Computed values

CsYIn2I2Br4 (space group P1) / PBEsol (remark: doubtful: the cell and its end members may not have kept one structure) / ΔH_mix relative to CsYIn2Br6 (R3) and CsYIn2I6 (R3) -2.009 meV atom⁻¹